Simulation summary

two-Si-backed N dangling-bond trap near Si3N4 on polar-face Al0.25Ga0.75N, 2.4 Å into the amorphous Si3N4 from interface 2, the N face, (000-1), of Al0.25Ga0.75N against Si3N4, total charge 0, reaction: N-H + H′2 → N-H′ + HH′; HISS (remark: one path at one site in one model; an end point may not be fully relaxed; more than one step, with one saddle converged; not checked against measurements); transition-state energy relative to the isolated neutral passivated site and gas-phase H2 1.57 eV
H diffusion along the coincidence interface of Ru(0001) with O-terminated α-quartz SiO2(0001), matched at 13:4 surface cells, rotated by 13.9°, SiO2 strained by -0.9% and -0.9%; r2SCAN meta-GGA (remark: this method missed its lab check; an idealized interface; metastable, as the host can rebuild around the defect; some host atoms leave their sites in the lowest form); diffusion activation energy along [2-1-10], including any defect formation 1.63 eV; diffusion activation energy along [01-10], including any defect formation 1.63 eV; activation energy difference relative to bulk diffusion, along the easiest direction 1.11 eV; difference between grain-boundary and bulk activation energies plus segregation energy (lowest-barrier direction) -0.22 eV
alpha-aluminium oxide, complex formed by a chlorine-on-oxygen substitution and a silicon-on-aluminum substitution, in its lowest form at each charge; DD-r²SCAN (remark: the pair may not be bound; not checked against measurements); V_rel (q = +2, E_F = VBM) 10.1 Å^3; trace of the relaxation volume tensor for q = +2, E_F at the CBM 26.2 Å^3; formation energy shift per percent of tensile biaxial (001) strain, q = +2, at E_F = E_V -94 meV/%; lowest slope of formation energy vs. tensile strain among defect orientations, uniaxial stress along [100], charge +2, Fermi level at the valence band maximum -43 meV/%; upper limit over orientations of the formation energy vs. tensile strain slope, uniaxial stress along [100], charge +2, Fermi energy at the valence band edge -19 meV/%
zircon-type hafnium(IV) silicate, complex formed by an aluminum-on-silicon substitution and antisite silicon on the hafnium sublattice, charge -2, spin 1/2, about C1 symmetry, nucleus: Si with 3 O at 1.67 to 1.77 Å, part of the defect and with the most spin; HSE06 hybrid DFT (remark: the isotropic part lacks core polarization); Fermi-contact hyperfine coupling a for silicon-29 -2403 MHz; anisotropic part b of the silicon-29 hyperfine interaction (where A∥ = a + 2b) -53.9 MHz